InTeS (P21, no. 4) was studied in r²SCAN+rVV10, where its compression modulus equals 14 GPa. Within phonons at Γ and the response to a field (r²SCAN+rVV10), NaZn2InTe4 (I-42m, no. 121) is found to have a static dielectric constant used in AMSET of 9.9 and a polar phonon effective energy ħω_eff of 21 meV. Within r²SCAN+rVV10, PbGeS2 (R3m, no. 160) is found to have a theoretical electronic band gap of 0.5 eV. Within r²SCAN+rVV10, BaCo2P2 (I4/mmm) is found to have an average volume per atom of 18 Å^3/atom. Mn2GaPaO6 (R3, no. 146) was studied in r²SCAN, where its formation enthalpy equals -2.5 eV atom⁻¹. Within r²SCAN, PrAgZn (Imm2, no. 44) is found to have a mass density of 7.70 g/cm^3, a formation energy ΔEcp relative to the most competing phases of 2 meV/atom and a N(EF) of 0.72 per eV per atom. Cu2ZnSiTe3S (Cm, no. 8) was studied in r²SCAN+rVV10, where its a-axis lattice thermal conductivity at 300 K (r2SCAN, phonon BTE) equals 6.56 W/(m K), its b-axis lattice thermal conductivity at 300 K from the Boltzmann transport equation with r2SCAN equals 6.80 W/(m K), its r2SCAN BTE lattice thermal conductivity along c at 300 K equals 6.25 W/(m K), its phonon mean free path at 50% cumulative lattice thermal conductivity at 300 K (BTE, r2SCAN) equals 119.8 nm, its isotope-pure κph at T = 300 K, averaged over directions (BTE, r2SCAN) equals 6.54 W/(m K) and its 4ph scattering rate Γ_4ph normalised by the total rate for heat-carrying modes at 300 K (BTE with r2SCAN force constants) equals 12.8 %. Within r²SCAN, Cu2Al2Te3Se (C2, no. 5) is found to have an average volume per atom of 26 Å^3/atom.